According to PET-MAD-S 1.6 (machine-learned potential), Mo3AgS3 (P6_3/m) has an elastic constant C11 of 65.05 GPa, an elastic constant C12 of 44.68 GPa, an elastic constant C13 of 32.88 GPa, an elastic constant C33 of 265.5 GPa and an elastic constant C44 of -19.17 GPa.